Calculations on La2RhPd (P21/m) with r²SCAN yield an ε″ (interband, 3 eV) of 14 and an ε″ (interband, 5 eV) of 8.5.

Calculations on Mg6ZnGa2 (Immm) with r²SCAN yield an ε″ (interband, 3 eV) of 12 and an ε″ (interband, 5 eV) of 2.8.

With r²SCAN, we obtain for Li4Pt2CdZn (P-4m2) an ε″ (interband, 0.5 eV) of 25, an ε″ (interband, 0.75 eV) of 26, an ε″ (interband, 1 eV) of 41, an ε″ (interband, 1.25 eV) of 34, an ε″ (interband, 1.5 eV) of 19 and an ε″ (interband, 2 eV) of 11.

With r²SCAN, we obtain for Li2AuSb (F-43m) an ε″ (interband, 3 eV) of 14 and an ε″ (interband, 5 eV) of 7.4.

Calculations on RhSbTe4 (P2/m) with r²SCAN+rVV10 yield an ε″ (interband, 0.5 eV) of 50, an ε″ (interband, 0.75 eV) of 23, an ε″ (interband, 1 eV) of 26, an ε″ (interband, 1.25 eV) of 39, an ε″ (interband, 1.5 eV) of 33 and an ε″ (interband, 2 eV) of 32.

Calculations on SrPtBi (Pnma) with r²SCAN+rVV10 yield an ε″ (interband, 3 eV) of 13 and an ε″ (interband, 5 eV) of 6.4.

With r²SCAN, we obtain for Ti5WRh4 (P4/mmm) an ε″ (interband, 0.5 eV) of 63, an ε″ (interband, 0.75 eV) of 49, an ε″ (interband, 1 eV) of 37, an ε″ (interband, 1.25 eV) of 35, an ε″ (interband, 1.5 eV) of 28 and an ε″ (interband, 2 eV) of 19.

Calculations on TmAsSe (Pnma) with r²SCAN yield an ε″ (interband, 0.5 eV) of 22, an ε″ (interband, 0.75 eV) of 27, an ε″ (interband, 1 eV) of 18, an ε″ (interband, 1.25 eV) of 24, an ε″ (interband, 1.5 eV) of 19 and an ε″ (interband, 2 eV) of 13.

With r²SCAN, we obtain for SrIrGa3 (I4mm) an ε″ (interband, 3 eV) of 7.0 and an ε″ (interband, 5 eV) of 5.2.

With r²SCAN+rVV10, we obtain for Cu3Te4 (C2/m) an ε″ (interband, 0.5 eV) of 57, an ε″ (interband, 0.75 eV) of 42, an ε″ (interband, 1 eV) of 31, an ε″ (interband, 1.25 eV) of 23, an ε″ (interband, 1.5 eV) of 19 and an ε″ (interband, 2 eV) of 11.

With r²SCAN, we obtain for YRuBN (P4/nmm) an ε″ (interband, 3 eV) of 10 and an ε″ (interband, 5 eV) of 6.1.

With r²SCAN, we obtain for Ca2In5Ga (I4/mmm) an ε″ (interband, 0.5 eV) of 65, an ε″ (interband, 0.75 eV) of 45, an ε″ (interband, 1 eV) of 64, an ε″ (interband, 1.25 eV) of 44, an ε″ (interband, 1.5 eV) of 31 and an ε″ (interband, 2 eV) of 14.

Calculations on SrNi2Sn2 (Fddd) with r²SCAN yield an ε″ (interband, 3 eV) of 8.6 and an ε″ (interband, 5 eV) of 6.7.

Calculations on NbNi5Zn4 (P4/mmm) with r²SCAN yield an ε″ (interband, 3 eV) of 9.2 and an ε″ (interband, 5 eV) of 9.2.

Calculations on Mg4Pd2Au3 (C2/m) with r²SCAN yield an ε″ (interband, 0.5 eV) of 76, an ε″ (interband, 0.75 eV) of 53, an ε″ (interband, 1 eV) of 36, an ε″ (interband, 1.25 eV) of 27, an ε″ (interband, 1.5 eV) of 17 and an ε″ (interband, 2 eV) of 6.9.

Calculations on CaZn11Ga (C2/m) with r²SCAN yield an ε″ (interband, 3 eV) of 13 and an ε″ (interband, 5 eV) of 3.3.